{"formula": "MoW2NbSe8", "sg": "#25", "case": "neutral Se on the W site (site 2 of 2), 24 atoms/cell", "xc": "PBE+D3(BJ)", "density of states within about 0.4 eV of the Fermi level [states/eV per atom]": 0.474}
{"formula": "TiHf3C4", "sg": "#65", "case": "Nb substituting for Hf (site 2 of 2), 8.33% Nb doping", "xc": "PW91", "density of states within about 0.4 eV of the Fermi level [states/eV per atom]": 0.166}
{"formula": "Ga2Al2PAs2Sb", "sg": "#3", "xc": "GFN1-xTB (tight binding)", "shear modulus (Hill average) [GPa]": 26.67, "Young's modulus (Hill average) [GPa]": 70.25, "highest zone-centre vibration of the computed cell [cm⁻¹]": 370.0, "energy of mixing from Ga4PAs2Sb and Al4PAs2Sb in the P-42m structure [meV/atom]": -34.29, "Poisson's ratio (Hill average)": 0.317, "Vickers hardness (empirical estimate) [GPa]": 4.028}
{"formula": "SnAgAu2 (11-20)", "sg": "#187", "case": "t_film = 6.2 Å", "xc": "DFT-LDA", "density of states within about 0.2 eV of the Fermi level [states/eV per atom]": 0.378}
{"formula": "Na3Li3ZnGa2", "sg": "Cm", "xc": "r2SCAN+D3(BJ)", "remark": "doubtful: it includes the strain energy of another functional's geometry", "energy of formation [eV/atom]": -0.07}
{"formula": "WMo2S6", "sg": "Cm", "case": "sheet, 1 layer", "xc": "r2SCAN+D3(BJ)", "cleavage energy [J/m2]": 0.45}
{"formula": "Al4GaSb5", "sg": "#44", "xc": "r2SCAN meta-GGA", "hole mass (harmonic mean over directions) [m_e]": 0.173}
{"formula": "PbZnNP (11-20)", "sg": "#156", "case": "t_film = 7.5 Å", "xc": "DFT (PBEsol)", "surface energy [J/m2]": 0.58}
{"formula": "PtPI", "sg": "#156", "xc": "PBE+D3(BJ)", "remark": "doubtful", "lattice constant c [Å]": 5.247}
{"formula": "GaScN2", "sg": "#166", "case": "neutral Ga on the Sc site, in-plane biaxial strain of +1%, (0001) orientation (pseudocubic {111}), 28-atom simulation cell", "xc": "DFT (PBE)", "mean outward shift of the defect site's first shell of neighbours [Å]": -0.050, "largest shift of a host atom [Å]": 0.063}
{"formula": "Ge2SSe", "sg": "#11", "case": "atomically thin sheet, 1-layer slab", "xc": "rVV10", "mean distance to the nearest neighbour [Å]": 2.499, "height between the outermost atoms [Å]": 2.532, "lattice constant a [Å]": 3.881, "lattice constant b [Å]": 4.377}
{"formula": "Mg6S5Se", "sg": "#156", "case": "Sb substituting for Se, 1 in every 4 substituted", "xc": "SevenNet-l3i5+D3(BJ) (machine-learned potential)", "substitution energy [eV]": 2.70}
{"formula": "CoNiB2", "sg": "Amm2", "case": "(110) surface, 4.1 Å film", "xc": "DFT (PBE)", "electron affinity [eV]": 5.27}
{"formula": "B1 lithium chloride", "xc": "r2SCAN meta-GGA", "lattice constant a [Å]": 5.091, "density [g/cm³]": 2.134, "mean distance to the nearest neighbour [Å]": 2.546, "shortest distance between two atoms [Å]": 2.546, "experiment": "a = 5.14 Å (rock-salt, 323 K, salt in PDMS foam, dry N2, partly dehydrated, in situ XRD), density 2.07 g/cm³ (cubic, 298 K)"}
{"formula": "ZrTiS4", "sg": "P-3m1", "case": "neutral Zr interstitial, under +1% of biaxial strain in the (0001) plane, 24-atom cell", "xc": "PBE+D3(BJ)", "remark": "doubtful: the moment doesn't fit the electron count, so bands are partly filled on this k-mesh", "net spin moment of the cell [μB]": 0.616, "largest spin moment on one atom [μB]": 0.119}
{"formula": "delafossite AlAuO2", "sg": "#166", "case": "neutral Al on the Au site, 28 atoms/cell", "xc": "DFT (PBEsol)", "density of states within about 0.4 eV of the Fermi level [states/eV per atom]": 0.112}